Simulation summary

When cubic Pt(111) on 4H SiC(11$\bar{2}$0) is calculated with r2SCAN+rVV10 (remark: this method failed a lab check: work of separation), the W$_{sep}$ is 4.24 J/m^2. We ran r2SCAN+rVV10 on hexagonal La(0001) on cubic CoSi$_{2}$(111) and found that its W$_{sep}$ is 3.76 J/m^2, its closest atomic contact across the interface is 2.97 Å and its work function of La minus that of CoSi$_{2}$ is -1.84 eV. We ran r2SCAN+rVV10 on cubic SrS(100) on cubic InAs(110), coincidence cell 2 and found that its W$_{sep}$ is 0.531 J/m^2, its closest atomic contact across the interface is 2.69 Å and its interface dipole is -1.21 eV. When Fm-3m Pt(100) on Fm-3m CaS(100) is calculated with r2SCAN+rVV10 (remark: this method failed a lab check: work of separation), the W$_{sep}$ is 1.76 J/m^2. We ran r2SCAN+rVV10 on orthorhombic Bi$_{2}$GeO$_{5}$(100) on monoclinic As$_{2}$Te$_{3}$(001) and found that its W$_{sep}$ is 0.382 J/m^2, its closest atomic contact across the interface is 2.57 Å and its interface dipole is 0.227 eV. When hexagonal BN(0001) on trigonal CaZn$_{2}$As$_{2}$(0001) is calculated with r2SCAN+rVV10, the W$_{sep}$ is 0.473 J/m^2, the closest atomic contact across the interface is 2.75 Å and the interface dipole is -0.978 eV. When tetragonal SnO$_{2}$(110) on cubic LaAlO$_{3}$(110), coincidence cell 2 is calculated with r2SCAN+rVV10, the W$_{sep}$ is 1.30 J/m^2, the closest atomic contact across the interface is 1.87 Å and the interface dipole is 2.10 eV. When rhombohedral Pt$_{3}$Te$_{4}$(0001) on cubic KH(110), coincidence cell 2 is calculated with r2SCAN+rVV10 (remark: this method failed a lab check: work of separation), the W$_{sep}$ is 0.302 J/m^2. When CuAu(101) on HfO2(100) (polar orthorhombic hafnia structure) is calculated with r2SCAN+rVV10 (remark: this method failed a lab check: a work of adhesion's change between two substrates), the W$_{sep}$ is 0.850 J/m^2, the work of adhesion (capped at twice the metal surface energy) is 0.851 J/m^2 and the Young contact angle θ$_{Y}$ is 113 degrees. We ran r2SCAN+rVV10 on InSe(0001) [P6$_{3}$/mmc] on rhombohedral Bi$_{2}$Se$_{3}$(0001) and found that its W$_{sep}$ is 0.276 J/m^2, its closest atomic contact across the interface is 3.69 Å and its interface dipole is -0.0184 eV. When tetragonal RuO$_{2}$(110) on hexagonal Hf(10$\bar{1}$0) is calculated with r2SCAN+rVV10, the W$_{sep}$ is 7.20 J/m^2, the closest atomic contact across the interface is 1.97 Å and the work function of RuO$_{2}$ minus that of Hf is 1.62 eV. We ran r2SCAN+rVV10 on cubic LaZn(100) on monoclinic Ga$_{2}$O$_{3}$(100) (remark: this method failed a lab check: work of separation) and found that its W$_{sep}$ is 1.86 J/m^2. When F-43m CdS(110) on Amm2 KNbO3(010) is calculated with r2SCAN+rVV10, the W$_{sep}$ is 0.927 J/m^2, the closest atomic contact across the interface is 2.56 Å and the interface dipole is 0.523 eV. We ran r2SCAN+rVV10 on hexagonal MoSe$_{2}$(0001) on rhombohedral InF$_{3}$(01$\bar{1}$2) and found that its W$_{sep}$ is 0.313 J/m^2, its closest atomic contact across the interface is 3.03 Å and its interface dipole is -0.339 eV. We ran r2SCAN+rVV10 on hexagonal Ru(10$\bar{1}$1) on cubic CoSi$_{2}$(110), coincidence cell 3 and found that its W$_{sep}$ is 4.80 J/m^2, its closest atomic contact across the interface is 2.28 Å and its work function of Ru minus that of CoSi$_{2}$ is 0.00262 eV. When cubic Xe(100) on tetragonal Cu$_{2}$CdGeTe$_{4}$(001) is calculated with r2SCAN+rVV10, the W$_{sep}$ is 0.189 J/m^2, the closest atomic contact across the interface is 3.83 Å and the interface dipole is -0.237 eV. When cubic LaAlO$_{3}$(110) on monoclinic BiO$_{2}$(100) is calculated with r2SCAN+rVV10, the W$_{sep}$ is 0.765 J/m^2, the closest atomic contact across the interface is 2.33 Å and the interface dipole is 1.54 eV. We ran r2SCAN+rVV10 on cubic Ir(100) on cubic Pd(100), coincidence cell 3 and found that its W$_{sep}$ is 5.50 J/m^2, its closest atomic contact across the interface is 2.73 Å and its work function of Ir minus that of Pd is 0.539 eV. When P-3m1 SnS2(0001) on Pmn21 Cu2HgSiS4(010) is calculated with r2SCAN+rVV10, the W$_{sep}$ is 0.320 J/m^2, the closest atomic contact across the interface is 2.31 Å and the interface dipole is 0.185 eV. We ran r2SCAN+rVV10 on F-43m ZnS(110) on R-3m NaInS2(10-14) and found that its W$_{sep}$ is 0.585 J/m^2, its closest atomic contact across the interface is 2.45 Å and its interface dipole is 1.43 eV. When 4H SiC(11-20) on Pbcm TlF(100) is calculated with r2SCAN+rVV10, the W$_{sep}$ is 0.565 J/m^2, the closest atomic contact across the interface is 2.83 Å and the interface dipole is 1.54 eV. In the lab, Ag on ZrO2 shows a work of adhesion of 0.43 J/m² (liquid metal). When Ag(111) on ZrO$_{2}$(001) (baddeleyite structure) is calculated with r2SCAN+rVV10 (remark: this method failed a lab check: a work of adhesion's change between two substrates), the W$_{sep}$ is 0.750 J/m^2, the work of adhesion (capped at twice the metal surface energy) is 0.751 J/m^2 and the Young contact angle θ$_{Y}$ is 113 degrees. When tetragonal RuO$_{2}$(110) on tetragonal ZrAl$_{3}$(001) is calculated with r2SCAN+rVV10, the W$_{sep}$ is 3.66 J/m^2, the closest atomic contact across the interface is 1.77 Å and the work function of RuO$_{2}$ minus that of ZrAl$_{3}$ is 1.24 eV. We ran r2SCAN+rVV10 on cubic NbC(100) on cubic CaO(100), coincidence cell 2 (remark: this method failed a lab check: work of separation) and found that its W$_{sep}$ is 0.654 J/m^2.